First-principles data

migration of the O atom deeper into Ir at its (111) surface, the most weakly bound atom of an adsorbed layer of 5.2 O atoms/nm² (3 per cell), with the others left on the surface, from its most stable site up to 2.15 Å deep to that 2.15 to 4.3 Å deep; rev-vdW-DF2 (remark: not checked against measurements; not the effective barrier, as the route passes a lower minimum that would trap the atom); ETS − EIS without zero-point energy: 2.80 eV
outward diffusive transport of O at the mixed Al–Ir termination of IrAl(110), the most weakly bound atom of an adsorbed layer of 9.8 O atoms/nm² (5 per cell), with the others left on the surface, from its most stable site 2.15 to 4.3 Å deep to that up to 2.15 Å deep; RPBE on rescaled rev-vdW-DF2 geometries (remark: not checked against measurements; a whole plane shifted sideways, so it may depend on the slab's size; metastable, as a structure with a displaced host atom lies lower; a lower minimum on the inner side makes the barrier from there higher; the saddle leads to a state with a displaced host atom; not the effective barrier, as the route passes a lower minimum that would trap the atom); ETS − EIS without zero-point energy: 0.65 eV
sulfur outdiffusion at silicon-terminated tetragonal MoSi2(112), 1.2 S atoms/nm², from its most stable site 2.15 to 4.3 Å deep to that up to 2.15 Å deep; r2SCAN+rVV10 on rescaled rev-vdW-DF2 geometries (remark: not checked against measurements; metastable, as a structure with a displaced host atom lies over 1 eV lower; the saddle leads to a state with a displaced host atom; not the effective barrier, as the route passes a lower minimum that would trap the atom); ETS − EIS without zero-point energy: 0.95 eV
outward diffusion of S at the Ni/Si-terminated NiSi(111) surface, axes b < a < c, 1.3 S atoms/nm², from its most stable site 2.15 to 4.3 Å deep to that up to 2.15 Å deep; BEEF-vdW on rescaled rev-vdW-DF2 geometries (remark: not checked against measurements; a host atom moved far off its site; metastable, as a structure with a displaced host atom lies over 1 eV lower; the saddle leads to a state with a displaced host atom; not the effective barrier, as the route passes a lower minimum that would trap the atom); ETS − EIS without zero-point energy: -0.02 eV